hexagonal Ti3Co3SnSi2 [P-62m] by optB86b-vdW → cell volume per atom 14.0 Å^3/atom
Ag2PbAsI [P3m1] by MACE-MPA-0 (machine-learned potential) → cell volume per atom 29.4 Å^3/atom